Calculated properties

monoclinic HfO2 in P21/c, Be on Hf's site, charge -2 by r2SCAN meta-GGA → Bader atomic charge at a single O site (distance to defect centre: 3.4 Å) -1.36 e, Bader atomic charge at a single Hf site (distance to defect centre: 3.5 Å) 2.63 e, Bader atomic charge at a single Hf site (distance to defect centre: 3.6 Å) 2.65 e, Bader atomic charge at a single Hf site (distance to defect centre: 3.7 Å) 2.65 e, Bader atomic charge at a single Hf site (distance to defect centre: 3.8 Å) 2.65 e, Bader atomic charge at a single O site (distance to defect centre: 4.7 Å) -1.30 e
monoclinic ZrO2 in P2_1/c, O interstitial (O_i), charge 0, on the O site with 3 Zr at 2.05 to 2.16 Å by r2SCAN meta-GGA → Bader atomic charge at a single O site (distance to defect centre: 0.0 Å) -0.70 e, Bader atomic charge at a single O site (distance to defect centre: 1.5 Å) -0.71 e, Bader atomic charge at a single Zr site (distance to defect centre: 2.2 Å) 2.65 e, Bader atomic charge at a single Zr site (distance to defect centre: 2.3 Å) 2.66 e, Bader atomic charge at a single Zr site (distance to defect centre: 2.4 Å) 2.66 e, Bader atomic charge at a single O site (distance to defect centre: 2.5 Å) -1.29 e
monoclinic HfO2(010) between Mo(110) electrodes, O atom (bonded to 2 Hf at 2.09 to 2.72 Å and 3 Mo at 2.12 to 2.16 Å; 1.4 Å outside the electrode's outer plane) in a stack by r2SCAN meta-GGA (remark: one small model of the interface) → ground-state Bader charge of O -1.30 e
TiN(001)/a-Ta2O5/TiN(001) MIM structure with 5.2 added oxygen atoms per nm², O atom (bonded to 1 Ti at 1.83 Å and 1 Ta at 1.86 Å with an angle of 121°; 1.8 Å into the amorphous Ta2O5 from the electrode's outer plane) in a stack by r2SCAN meta-GGA (remark: one small model of the interface) → ground-state Bader charge of O -1.09 e, change in the atom's electron count on creating its core hole, for bands within about 1 eV of the Fermi level -0.01